Q: What does rev-vdW-DF2 on r2SCAN+rVV10 geometries give for one NH3 molecule in densified a-SiO2 (at one supercell's bottleneck, ringed by 11 Si and 11 O atoms and centred 2.13 Å from the nearest atom of the empty host, with a closest H–O contact of 1.93 Å) (remark: not checked against measurements; the glass is a bond-switching model; a lower path may be missing)?
A: The E_TS − E_gas for permeation (TS: highest point of the easiest path through the glass, gas: free-gas reference state) is 0.92 eV and the migration barrier from the lowest-energy site to the highest saddle point on the most favorable path through the glass is 1.38 eV.